{"compound": "clean C54-TiSi₂(001)", "system": "Br atom (bonded to 2 Ti of the surface) of adsorbed atomic Br, areal coverage of 0.64 per square nanometer", "method": "RPBE ΔSCF on r²SCAN+rVV10 geometries", "remark": "its lab check passed, but had no case like this; the thin slab distorts; the surface is metastable, as it has a lower form; includes a rearrangement of the slab; a bond of the surface opens", "EB(Br 3d5/2) (EF = 0, calibrated to one experimental line) [eV]": 69.16}